[r2SCAN meta-GGA] PuBr3 (plutonium(III) bromide) (space group #176) (remark: doubtful): density of states within about 0.2 eV of the Fermi level = 1.208 states/eV per atom, spin polarisation near the Fermi level = 100 %
[r2SCAN+rVV10] CdRuNi2C (space group P4/mmm), +4.5% uniaxial strain along [100], other dimensions held: density of states within about 0.2 eV of the Fermi level = 0.430 states/eV per atom, energy relative to the unstrained cell = 22.79 meV/atom, uniaxial stress, positive in tension = 12.70 GPa
[DFT-LDA] FeZr2Hf4As2 (space group #38): density of states within about 0.2 eV of the Fermi level = 0.904 states/eV per atom
[HSE06 hybrid DFT] IrRuMo4WTa (space group #25): density of states within about 0.2 eV of the Fermi level = 0.729 states/eV per atom
[r2SCAN meta-GGA] Ag2O (argentous oxide) (space group #166), +2.4% (0001) biaxial strain: density of states within about 0.2 eV of the Fermi level = 0.617 states/eV per atom, energy relative to the unstrained cell = 3.136 meV/atom, mean in-plane stress, positive in tension = 1.546 GPa
[AM05] CuNb2Ti (space group #99): density of states within about 0.2 eV of the Fermi level = 0.963 states/eV per atom, mean Fermi velocity = 3.333 10⁵ m/s
[HSE06 hybrid DFT] NbMoAl6 (space group P4/mmm), -4.5% uniaxial strain along [001], other dimensions held: density of states within about 0.2 eV of the Fermi level = 0.301 states/eV per atom, energy relative to the unstrained cell = 31.16 meV/atom, uniaxial stress, positive in tension = -14.74 GPa
[DFT (PBEsol)] Ag3Ti2 (space group #139), under an applied pressure of 10 GPa: density of states within about 0.2 eV of the Fermi level = 0.946 states/eV per atom, spin polarisation near the Fermi level = -7.70 %, largest spin moment on one atom = 0.451 μB
[DFT (PBEsol)] Ag5MgSr (space group #119), -1% (001) biaxial strain: density of states within about 0.2 eV of the Fermi level = 0.402 states/eV per atom, energy relative to the unstrained cell = 1.707 meV/atom, mean in-plane stress, positive in tension = -1.410 GPa
[r2SCAN+SOC] Ga2Ag3 (space group #12): density of states within about 0.2 eV of the Fermi level = 0.252 states/eV per atom
[r2SCAN meta-GGA] IrRu5 (space group Cmmm), at 3 GPa: density of states within about 0.2 eV of the Fermi level = 0.952 states/eV per atom
[HSE06 hybrid DFT] IrLu5LaS2 (space group #38): density of states within about 0.2 eV of the Fermi level = 0.697 states/eV per atom